DFT results

## SrZnIn3 in I4mm, (1 0 1) slab
RPBE results
RPBE E_ads(NH3, molecular): -0.54 eV

## Li4Tb3Sn4 in Immm, (0 1 1) slab
RPBE results
RPBE E_ads(NH3, molecular): -0.79 eV